1. potassium hexafluoroyttrate (K3YF6) (P21/c): DFT (r2SCAN) highest phonon at Γ with LO-TO splitting 472 cm⁻¹